r²SCAN predicts that TaAgAl (#11) has an EFG tensor eigenvalue Vzz for Ta of 18.3 ×10²¹ V/m², a Ta quadrupolar asymmetry parameter ηQ of 0.74, a Ta NQCC (absolute value) of 1401 MHz, a Ta NQR frequency ν_NQR (highest line) of 283 MHz, an EFG tensor eigenvalue Vzz for Ag of -2.13 ×10²¹ V/m² and an Ag quadrupolar asymmetry parameter ηQ of 0.37. r²SCAN predicts that Ba3CeTh2N6 (#12) has a volume of 19.5 Å3/atom. r²SCAN predicts that Mg8Ag6Al (R-3) has a per-atom electron population of the occupied Ag(4d) states of 9.9, an occupied Ag 4d band centre relative to EF of -5.45 eV, a per-atom electron population of the occupied Al(3p) states of 3.1 and an occupied Al 3p band centre relative to EF of -2.80 eV. r²SCAN predicts that Ti3NbC (#12) has a DOS at EF of 0.82 per eV per atom. r²SCAN gives Au5Zn (#123) a bulk modulus B of 147 GPa. r²SCAN predicts that LiInAs (#164) has an energy separation ΔE to the next valence band of 0.92 eV. r2SCAN+U shifted to the HSE06 gap gives BaSr2Cr2O8 (#5) a refractive index at 589 nm for light polarized at 3° to a of 2.18, a b-axis refractive index at 589 nm of 2.28 and a refractive index at 589 nm nearly normal to the ab plane of 2.38. r²SCAN predicts that PbThV2O8 (#119) has a nearest-neighbour V–O distance of 1.71 Å, a nearest-neighbour Th–O distance of 2.42 Å and a nearest-neighbour Pb–O distance of 2.50 Å. HSE06 gives C8H6ClI (#1) a computed band gap of 3.59 eV. r²SCAN gives Er5Ni2Te2 (#63) (remark: 4f levels left out) a computed band gap of 0.00 eV. r²SCAN gives V7Fe (#139) a volume of 12.8 Å3/atom. r2SCAN+rVV10 predicts that Rb2Pb2AsP (#156) has a nearest-neighbour Pb–P distance of 2.76 Å, a nearest-neighbour Pb–As distance of 2.80 Å, a nearest-neighbour Rb–P distance of 3.30 Å and a nearest-neighbour Rb–As distance of 3.34 Å. r²SCAN gives Ag4CuPd3O8 (#12) a volume of 13.1 Å3/atom. r²SCAN gives the 119Sn Mössbauer spectrum of Au3Sn2Ge (Cmc21) a δIS (Sn, rel. to CaSnO3 or SnO2) of 2.39 mm/s, a quadrupolar splitting for Sn of 0.64 mm/s, an EFG tensor eigenvalue Vzz for Sn of 6.68 ×10²¹ V/m² and a Sn quadrupolar asymmetry parameter ηQ of 0.98. r²SCAN predicts that NbV4N2 (#12) has a N NQCC (absolute value) of 0.277 MHz and a N NQR frequency ν_NQR (highest line) of 0.246 MHz. HSE06 gives Ag2HfCl6 (#162) a computed band gap of 4.02 eV.